## tetragonal Al<sub>4</sub>Ir<sub>5</sub>RuMo<sub>2</sub> (I4/mmm, #139)
r2SCAN meta-GGA results
ρ: 13.66 g/cm3
average nearest-neighbour interatomic distance: 2.594 Å
unit cell dimension a: 4.084 Å
lattice parameter c: 19.85 Å
average distance d<sub>avg</sub> from Ir to the 13 nearest atoms: 2.757 Å
average distance d<sub>avg</sub> from Ru to the 13 nearest atoms: 2.693 Å

## tetragonal CdAu (P4/mmm, #123)
r2SCAN meta-GGA results
ρ: 13.63 g/cm3
average nearest-neighbour interatomic distance: 2.905 Å
unit cell dimension a: 3.409 Å
lattice parameter c: 3.243 Å
average nearest-neighbor distance at the 12-coordinate Au site: 3.045 Å
measured: CdAu (trigonal, P31m): density = 14.02 g/cm³ (298 K, X-ray density, X-ray diffraction)

## Ba2Cl5 (Ibam)
r2SCAN meta-GGA results
ρ: 3.789 g/cm3
average nearest-neighbour interatomic distance: 3.042 Å
unit cell dimension a: 8.257 Å
b-axis length: 16.20 Å
lattice parameter c: 5.922 Å
mean radius of the first coordination shell around the chlorine site: 3.413 Å

## tetragonal Zn<sub>2</sub>La<sub>3</sub>Si (P4/mmm, #123)
r2SCAN meta-GGA results
ρ: 6.069 g/cm3
average nearest-neighbour interatomic distance: 3.200 Å
unit cell dimension a: 3.718 Å
lattice parameter c: 11.39 Å
average nearest-neighbor distance at the 8-coordinate Si site: 3.214 Å

## RbP3 (I4/mcm)
r2SCAN meta-GGA results
ρ: 2.176 g/cm3
average nearest-neighbour interatomic distance: 2.373 Å
unit cell dimension a: 7.847 Å
lattice parameter c: 8.845 Å
average P nearest-neighbor distance: 1.949 Å

## MoV2TaC4 (Pmm2)
r2SCAN meta-GGA results
ρ: 8.956 g/cm3
average nearest-neighbour interatomic distance: 2.101 Å
unit cell dimension a: 3.033 Å
b-axis length: 4.307 Å
lattice parameter c: 6.059 Å
average nearest-neighbor distance at the 6-coordinate Mo site: 2.174 Å

## Ca3SeTe2 (P-3m1)
r2SCAN meta-GGA results
ρ: 4.138 g/cm3
average nearest-neighbour interatomic distance: 3.099 Å
unit cell dimension a: 4.409 Å
lattice parameter c: 10.83 Å
average nearest-neighbor distance at the 6-coordinate Ca site: 3.122 Å

## trigonal Cd<sub>3</sub>HgMg<sub>2</sub>S<sub>3</sub>Te<sub>3</sub> (P31m, #157)
r2SCAN meta-GGA results
ρ: 5.005 g/cm3
average nearest-neighbour interatomic distance: 2.579 Å
unit cell dimension a: 7.558 Å
lattice parameter c: 7.144 Å
average distance d<sub>avg</sub> from Mg to the 4 nearest atoms: 2.659 Å
average distance d<sub>avg</sub> from Hg to the 4 nearest atoms: 2.743 Å

## Co2Al3 (P-3m1)
r2SCAN meta-GGA results
ρ: 4.945 g/cm3
average nearest-neighbour interatomic distance: 2.401 Å
unit cell dimension a: 3.993 Å
lattice parameter c: 4.835 Å
average nearest-neighbor distance at the 11-coordinate Co site: 2.515 Å

## tetragonal Al<sub>2</sub>Cu<sub>2</sub>MoV (P4mm, #99)
r2SCAN meta-GGA results
ρ: 6.646 g/cm3
average nearest-neighbour interatomic distance: 2.536 Å
average distance d<sub>avg</sub> from V to the 14 nearest atoms: 2.802 Å
average distance d<sub>avg</sub> from Mo to the 14 nearest atoms: 2.806 Å

## tetragonal Zn<sub>2</sub>FeZr<sub>3</sub> (P4/mmm, #123)
r2SCAN meta-GGA results
ρ: 7.156 g/cm3
average nearest-neighbour interatomic distance: 2.831 Å
unit cell dimension a: 3.290 Å
lattice parameter c: 9.867 Å
average nearest-neighbor distance at the 8-coordinate Fe site: 2.786 Å

## orthorhombic Sn<sub>2</sub>ZnMo<sub>3</sub>V<sub>6</sub> (Immm, #71)
r2SCAN meta-GGA results
remark: doubtful
ρ: 8.024 g/cm3
average nearest-neighbour interatomic distance: 2.666 Å
unit cell dimension a: 4.437 Å
b-axis length: 6.301 Å
lattice parameter c: 13.27 Å
average nearest-neighbor distance at the 8-coordinate Sn site: 2.752 Å

## Ge3S2SeTe3 (R3)
rVV10 results
ρ: 5.091 g/cm3
average nearest-neighbour interatomic distance: 2.695 Å
unit cell dimension a: 6.261 Å
lattice parameter c: 21.44 Å
average nearest-neighbor distance at the 6-coordinate Ge site: 2.957 Å

## trigonal Ga<sub>2</sub>BSb<sub>3</sub> (P3m1, #156)
DFT (PBEsol) results
ρ: 5.735 g/cm3
average nearest-neighbour interatomic distance: 2.458 Å
unit cell dimension a: 4.111 Å
lattice parameter c: 10.20 Å
mean radius of the first coordination shell around the antimony site: 2.518 Å

## rhombohedral Cu<sub>4</sub>CaP<sub>2</sub> (R-3m, #166)
r2SCAN meta-GGA results
ρ: 5.744 g/cm3
average nearest-neighbour interatomic distance: 2.423 Å
unit cell dimension a: 3.993 Å
lattice parameter c: 22.37 Å
average nearest-neighbor distance at the 14-coordinate Ca site: 3.099 Å

## tetragonal AlInAu<sub>2</sub>Pt<sub>2</sub>Ti<sub>2</sub> (P-4m2, #115)
r2SCAN meta-GGA results
ρ: 12.77 g/cm3
average nearest-neighbour interatomic distance: 2.707 Å
unit cell dimension a: 4.391 Å
lattice parameter c: 6.891 Å
average nearest-neighbor distance at the 13-coordinate Au site: 2.918 Å